First-principles data

Within r2SCAN, Cl incorporated on the O sublattice paired with Cl incorporated on the O sublattice in alpha-Al₂O₃ [R3̄c] (charge 0, atom: Al with 4 O at 1.78 to 1.93 Å and 2 Cl at 2.28 to 2.30 Å, 2.3 Å from the defect) (remark: leaves out electrons in basins with no nucleus) is found to have a ground-state q_Bader(Al) of 2.49 e and a Bader charge difference Δq of Al (defective minus pristine crystal) of -0.02 e. Hf₀.₅Zr₀.₅O₂:Sc (Pca2₁, 6.25% cation-site substitution, 1.56% of O sites vacant for charge balance) (film orientation (111), biaxial strain -1%, one Hf₁₅Zr₁₅Sc₂O₆₃ SQS, switching path: uniform, polar ↔ spacer layer swap) was studied in LDA (remark: the same calculation in r2SCAN+rVV10 missed its lab check; real films switch at far lower fields), where its theoretical intrinsic coercivity from the steepest slope of the polarization-reversal path, forward equals 10.8 MV/cm and its ideal coercive field from the steepest point of the switching energy profile, backward equals 9.9 MV/cm. An O atom (bonded to 2 In and 1 Ga; 3.02 Å from the defect) at an O vacancy holding one H (charge +1; as H on metal; the missing O was bonded to 4 In; nearest metals In at 2.0 Å, In at 2.3 Å, In at 2.4 Å, In at 2.4 Å and In at 3.4 Å) in amorphous In-Ga-Zn oxide (In:Ga:Zn = 3:1:2) was studied in HSE06 on r2SCAN geometries (remark: such values missed their lab check; a learned potential made the glass; the structure isn't a minimum in HSE06; includes a lasting rearrangement of the glass), where its electric quadrupole coupling constant C_Q of the O-17 nucleus equals 4.70 MHz. Zn5 cluster adsorbed on monolayer WSe₂ (most stable cluster geometry obtained, surface reaction not included) was studied in PBEsol (remark: the same calculation in r2SCAN+rVV10 missed its lab check; a larger cell may hold a lower, longer shape), where its energy per atom to break the cluster up completely into isolated adatoms on the surface equals 0.35 eV, its energy to remove one atom from the cluster as an isolated adatom equals 0.39 eV, its E/atom above the bulk metal equals 1.09 eV, its mean adsorption energy per atom relative to free atoms (positive = exothermic) equals 0.49 eV and its energy cost of dividing into two surface-bound clusters with 3 and 2 atoms equals 0.65 eV. Within r2SCAN, a Zn atom (bonded to 4 O at 1.93 to 2.03 Å) (the higher in coupling of 2 such) in amorphous InGaZnO4 of low density (5.24 g/cm³) (defect-free, quenched sample 5) (remark: such values missed their lab check; a learned potential made the glass) is found to have a ⁶⁷Zn quadrupolar coupling constant C_Q of 29.0 MHz and an electric field gradient asymmetry parameter of 0.40. Within RPBE, As incorporated on the Si sublattice paired with a Si vacancy defect in fluorite-type CoSi₂ [Fm3̄m] (most stable configuration on the diffusion path) (remark: a rival form or path lies close; not checked against measurements) is found to have a defect relaxation volume of -1.1 Å³. substitutional Hf at the Ni site 0.5 Å below the Ni/Si-terminated NiSi(111) surface (axis convention b < a < c) was studied in RPBE on rescaled rev-vdW-DF2 geometries (remark: the same calculation in rev-vdW-DF2 missed its lab check on pure metals; metastable, as a structure with a displaced host atom lies lower), where its substitution energy of Hf for Ni relative to solid Hf and ferromagnetic bulk Ni equals 0.25 eV. Within HSE06-D3(BJ)//r2SCAN+rVV10, the reaction Ga (adatom) + In (top layer) → Ga (top layer) + In (adatom) (an adatom's exchange into the top layer) on clean InN(11-20) (1.40 nm² cell) (remark: not checked against measurements; its electronic state is in doubt) is found to have an E_a (relative to an intermediate) of 1.30 eV, a reverse reaction barrier of 2.28 eV and an effective energy barrier (largest climb from any state to any later state on the path) of 1.30 eV. Al_ad on free-standing ML GaSe was studied in r2SCAN+rVV10 (remark: not checked against measurements), where its binding energy of the free neutral atom to the sheet (positive if bound) equals 0.83 eV. Within LAK on r2SCAN geometries, an O atom (bonded to 1 In and 3 Zn; 3.02 Å from the defect) at interstitial H (charge -1; as H on metal; nearest metals Zn at 1.6 Å, In at 2.1 Å, In at 3.1 Å, In at 3.6 Å and Zn at 3.6 Å) in amorphous In-Zn oxide (In:Zn = 2:1) (remark: such values missed their lab check; a learned potential made the glass; usually not the lowest form at this charge; the sign means little, as η is near 1) is found to have an electric quadrupole coupling constant C_Q of the O-17 nucleus of 1.92 MHz. hexagonal Ti [P6₃/mmc] (tensile axis ∥ [21̄1̄0], all other σ_ij = 0) was studied in r2SCAN (remark: in r2SCAN the structure is unstable, or nearly so, even before it's strained), where its elastic modulus E in the small-strain limit equals 140 GPa. Within transition-state theory on rev-vdW-DF2//r2SCAN+rVV10, the reaction Ru(tmm)(CO)3 → Ru(tmm)(CO)2* + CO* (Ru(tmm)(CO)3 = tricarbonyl(trimethylenemethane)ruthenium) at a full inhibitor layer of iodoethane (bound by EtI → C2H4* + I* + ½ H2; 2.5 per nm²), less one molecule per cell, on bare Ru(0001) (1.57 nm² cell, gas at 10 Pa) (remark: not checked against measurements; from a constrained structure, not a true saddle; the inhibitors move aside, over an unknown barrier; the product can fall back, so it assumes a further step that takes 1 s; with estimated vibrations) is found to have a base-10 logarithm of the per-site net rate in s⁻¹ at 150 °C, assuming no competing reactions of -2.5, a base-10 logarithm of the per-site net rate in s⁻¹ at 250 °C, assuming no competing reactions of -2.0 and a base-10 logarithm of the per-site net rate in s⁻¹ at 350 °C, assuming no competing reactions of -1.7.